When an isolated slab with 7 metal-atom layers built from bulk antipolar Pbca HfO2 in the (011) orientation (indices based on a 10.0 × 5.2 × 5.0 Å unit cell, bare surfaces) is calculated with r²SCAN+rVV10 (remark: this method missed its lab check), the Δd_1,2/d_bulk (cation layers counted from the surface, average of both surfaces) is -10.6 %, the Δd_2,3/d_bulk (cation layers counted from the surface, average of both surfaces) is 3.4 % and the Δd_3,4/d_bulk (cation layers counted from the surface, average of both surfaces) is 0.0 %.
When an isolated slab with 6 metal-atom layers built from bulk P21/c Hf0.5Zr0.5O2 in the (001) orientation (ordering: alternating Hf/Zr planes, added O (as peroxide): 1 per face per cell, cell area: 27 Å²) is calculated with r²SCAN+rVV10 (remark: not checked against measurements), the percent change in the distance between cation planes 1 and 2 with respect to the bulk (counting from the side with the higher vacuum level) is 0.9 %, the percent change in the distance between cation planes 2 and 3 with respect to the bulk (counting from the side with the higher vacuum level) is 0.9 %, the percent change in the distance between cation planes 3 and 4 with respect to the bulk (counting from the side with the higher vacuum level) is 1.0 %, the percent change in the distance between cation planes 4 and 5 with respect to the bulk (counting from the side with the higher vacuum level) is 1.3 % and the percent change in the distance between cation planes 5 and 6 with respect to the bulk (counting from the side with the higher vacuum level) is 0.9 %.